DFT results

DD-RSH-CAM gives a gold dopant on an aluminum site (Au_Al) in ordered Ga0.125Al0.875N (Cm) (ordered alloy, Wyckoff position 2a, coordinated by 4 N at an average distance of 1.90 Å) an Au–N nearest-neighbour bond length for charge -1 of 2.16 angstrom, an Au dopant offset from the lattice site at q = -1 of 0.03 angstrom, an Au–N nearest-neighbour bond length for charge -2 of 2.23 angstrom and an Au dopant offset from the lattice site at q = -2 of 0.19 angstrom.